DFT results

According to r²SCAN, VRaS<sub>3</sub> (Cmc2<sub>1</sub>) has an E<sub>form</sub> of -1.6 eV per atom. According to r2SCAN+U+rVV10, Tl2VCl3F (Immm) has an E<sub>form</sub> of -1.6 eV per atom.